{"formula": "gaseous SnCl2(OMe)⁺", "case": "singlet, cation of: dichloro(methoxo)tin", "xc": "ωB97X-D3(BJ)", "shortest distance from the central tin atom to a ligand chlorine atom [Å]": 2.214, "longest Sn(center)–Cl(ligand) distance [Å]": 2.226, "internuclear separation R(Sn–O) [Å]": 1.874, "angle Cl-Sn-Cl [degrees]": 122, "smallest Cl–Sn–O bond angle [degrees]": 118, "∠(Cl–Sn–O)_max [degrees]": 120}
{"formula": "gaseous SnCl4(NHMe2)⁻", "case": "doublet, anion of: tetrachloro(dimethylamine)tin", "xc": "ωB97X-D3(BJ)", "shortest distance from the central tin atom to a ligand chlorine atom [Å]": 2.395, "longest Sn(center)–Cl(ligand) distance [Å]": 2.559, "internuclear separation R(Sn–N) [Å]": 2.509, "Cl-Sn-Cl bond angle (min.) [degrees]": 96, "largest Cl–Sn–Cl bond angle [degrees]": 153, "smallest Cl–Sn–N bond angle [degrees]": 77}
{"formula": "gaseous SnCl3(NiPr2)⁻", "case": "doublet, anion of: trichloro(diisopropylamido)tin", "xc": "ωB97X-D3(BJ)", "shortest distance from the central tin atom to a ligand chlorine atom [Å]": 2.402, "longest Sn(center)–Cl(ligand) distance [Å]": 2.531, "internuclear separation R(Sn–N) [Å]": 2.035, "Cl-Sn-Cl bond angle (min.) [degrees]": 96, "largest Cl–Sn–Cl bond angle [degrees]": 151, "smallest Cl–Sn–N bond angle [degrees]": 99}
{"formula": "gaseous SnCl4(NCMe)⁻", "case": "doublet, in loosely held pieces, anion of: (acetonitrile)tetrachlorotin", "xc": "ωB97X-D3(BJ)", "shortest Sn–Cl distance [Å]": 2.386, "internuclear separation R(Sn–N) [Å]": 6.817}
{"formula": "gaseous SnCl3(OMe)", "xc": "PBE0-D3(BJ)", "shortest Sn-Cl bond in the coordination sphere of the central atom [Å]": 2.284, "longest Sn–Cl coordination distance at the Sn center [Å]": 2.300, "d(Sn-O), centre to ligand [Å]": 1.932, "intrinsic atomic orbital charge on the central Sn [e]": 1.45, "net Bader charge on the Sn center [e]": 2.17}
{"formula": "gaseous SnCl3(OAc)⁺", "case": "doublet, rearranged, cation of: (acetato)trichlorotin", "xc": "ωB97X-D3(BJ)", "shortest Sn–Cl distance [Å]": 2.234, "shortest Sn–O distance [Å]": 2.103}
{"formula": "gaseous SnCl3(OH)", "case": "name: trichloro(hydroxo)tin", "xc": "ωB97X-D3(BJ)", "shortest distance from the central tin atom to a ligand chlorine atom [Å]": 2.276, "longest Sn(center)–Cl(ligand) distance [Å]": 2.286, "internuclear separation R(Sn–O) [Å]": 1.929, "Cl-Sn-Cl bond angle (min.) [degrees]": 109, "largest Cl–Sn–Cl bond angle [degrees]": 110, "smallest Cl–Sn–O bond angle [degrees]": 109}
{"formula": "gaseous SnCl4(PMe3)", "case": "name: tetrachloro(trimethylphosphine)tin", "xc": "ωB97X-D3(BJ)", "shortest distance from the central tin atom to a ligand chlorine atom [Å]": 2.321, "longest Sn(center)–Cl(ligand) distance [Å]": 2.352, "internuclear separation R(Sn–P) [Å]": 2.567, "Cl-Sn-Cl bond angle (min.) [degrees]": 95, "largest Cl–Sn–Cl bond angle [degrees]": 119, "smallest Cl–Sn–P bond angle [degrees]": 85}
{"formula": "gaseous SnCl2(NMe3)⁻", "case": "doublet, in loosely held pieces, anion of: dichloro(trimethylamine)tin", "xc": "ωB97X-D3(BJ)", "shortest Sn–Cl distance [Å]": 2.481, "internuclear separation R(Sn–N) [Å]": 5.194}
{"formula": "gaseous SnCl3(dmae)⁺", "case": "doublet, rearranged, cation of: trichloro(2-dimethylaminoethoxo)tin", "xc": "ωB97X-D3(BJ)", "shortest Sn–Cl distance [Å]": 2.254, "internuclear separation R(Sn–O) [Å]": 1.959, "internuclear separation R(Sn–N) [Å]": 4.362}
{"formula": "gaseous SnCl4(OH2)", "case": "name: aquatetrachlorotin", "xc": "ωB97X-D3(BJ)", "shortest distance from the central tin atom to a ligand chlorine atom [Å]": 2.280, "longest Sn(center)–Cl(ligand) distance [Å]": 2.304, "internuclear separation R(Sn–O) [Å]": 2.477, "Cl-Sn-Cl bond angle (min.) [degrees]": 100, "largest Cl–Sn–Cl bond angle [degrees]": 117, "smallest Cl–Sn–O bond angle [degrees]": 78}
{"formula": "gaseous SnCl4(OMe2)", "case": "name: tetrachloro(dimethyl ether)tin", "xc": "ωB97X-D3(BJ)", "shortest distance from the central tin atom to a ligand chlorine atom [Å]": 2.293, "longest Sn(center)–Cl(ligand) distance [Å]": 2.314, "internuclear separation R(Sn–O) [Å]": 2.447, "Cl-Sn-Cl bond angle (min.) [degrees]": 98, "largest Cl–Sn–Cl bond angle [degrees]": 119, "smallest Cl–Sn–O bond angle [degrees]": 79}